Compound, Symmetry, Case, Functional, Remark, Result
orthorhombic FeReP, #62, "(010) surface, film 5.6 angstroms in thickness", r2SCAN meta-GGA, -, density of states within about 0.2 eV of the Fermi level 0.801 states/eV per atom; spin polarisation near the Fermi level -15.07 %; largest spin moment on one atom 2.180 μB
monoclinic In₇Au₂Sr₃, #12, "(100) surface, film 15.0 angstroms in thickness", BEEF-vdW, doubtful, density of states within about 0.2 eV of the Fermi level 0.505 states/eV per atom
orthorhombic AlInSr₃Si₂, #44, -, DFT (PBEsol), -, density of states within about 0.2 eV of the Fermi level 0.306 states/eV per atom; shear modulus (Hill average) 30.82 GPa; Young's modulus (Hill average) 75.10 GPa; Poisson's ratio (Hill average) 0.218; longitudinal speed of sound in a polycrystal 4.684 km/s; transverse speed of sound in a polycrystal 2.811 km/s
LaNiCuAl2, P4/nmm, "(100) surface, 8.4 Å film", r2SCAN meta-GGA, -, density of states within about 0.2 eV of the Fermi level 0.658 states/eV per atom